Simulation summary

[r2SCAN] GaSiO3 (P-31m): absolute Raman efficiency of the dominant line at wavenumbers greater than 50 cm⁻¹ = 38.3 10⁻⁹ per cm and steradian, total Raman scattering efficiency above 50 cm⁻¹ (excluding LO modes) = 145.7 10⁻⁹ per cm and steradian, area of the dominant Raman line normalised to that of the whole spectrum = 26 %, maximum phonon frequency ω_max at the Gamma point (no NAC) = 828 cm⁻¹